DFT results

Within GGA-PBEsol, the (001) surface of rock-salt InP (space group Fm-3m) (16.4 Å film) is found to have a surface energy of 0.49 J/m². As measured, InP (F-43m) has a surface energy of 0.86 J/m² ((110) face, fracture surface energy).

Within GGA-PBEsol, the (100) surface plane of tetragonal GeSc₂Te₄ (space group I4̄m2, #119) (8.9 Å thin film) (remark: doubtful: it includes the strain energy of another functional's geometry) is found to have a surface energy of 0.36 J/m².